Simulation summary

rhombohedral AgSbTe3 (R3m, rhombohedral) was studied in PBEsol with the coupling to phonons, where its electronic heat capacity coefficient γ_el equals 12.43 mJ/(mol K²).